Simulation summary

CaTl2Bi2 in I4/mmm, no. 139 / DFT-HSE06 / formation energy per atom -0.2 eV per atom
ordered In0.75Al0.25Sb in R-3m, no. 166 / MS-B86bl / density of electronic states g(E) within roughly 0.2 eV on either side of the Fermi level 0.593 states/eV per atom
SrGeOSe2 in P212121, no. 19 / MACE-MPA-0 (machine-learned potential) / formation energy per atom -1.5 eV per atom
Ir3PdNi4 in Pmm2, no. 25 / DFT-PBEsol / mass density 15.33 g/cm³ / average nearest-neighbour interatomic distance 2.485 angstrom / cell parameter a 2.645 angstrom / b 3.625 angstrom / cell parameter along the c axis 10.37 angstrom / avg. NN distance at the Ir site (12 neighbors) 2.615 angstrom
CuTe in P4/nmm, no. 129 / DFT-HSE06 / density of electronic states g(E) within roughly 0.2 eV on either side of the Fermi level 0.454 states/eV per atom / ⟨v_F⟩ 6.846 10⁵ m/s
corundum-type Ti2O3 in R-3c, +3% uniaxial strain along [1-100] / DFT-r2SCAN / density of electronic states g(E) within roughly 0.2 eV on either side of the Fermi level 0.347 states/eV per atom / total energy per atom referenced to zero strain 6.298 meV/atom / uniaxial stress (+ tensile, − compressive) 6.979 GPa
Mn3NbZn8 in P3m1, no. 156, at 15 GPa / vdW-DF2 (remark: doubtful: the result may owe much to the strain of another method's geometry) / total magnetic moment per atom 0.5 Bohr magnetons per atom
KLaRu2O6 in P4/mmm, no. 123 / SevenNet-l3i5 (machine-learned potential) / formation energy per atom -1.7 eV per atom